Calculated properties

Crystal, Space group, Method, Remark, Mixing enthalpy with respect to Cm In5GaP4As2 and Cm Al5GaP4As2 [meV atom⁻¹]
AlIn4GaP4As2, "Cm, monoclinic", LDA, doubtful: it includes the strain energy of another functional's geometry, 14.57
Al4InGaP4As2, Cm, LAK, doubtful: it includes the strain energy of another functional's geometry, 6.734